Simulation summary

r2SCAN+rVV10 predicts that the reaction Y-O + HCl → Y-Cl + H-O of one molecule with one Y-O bond in Y2O3 glass (at one 2.23 Å bond picked as typical, with the attacked Y bonded to 6 O, and the leaving O to 4 Y at angles of 104°, 110° and 115° to the bond, before the molecule comes) (remark: a learned potential made the glass) has a partial charge of the attacked yttrium from Bader analysis of 2.18 e and a Bader effective charge of the departing O atom of -1.43 e.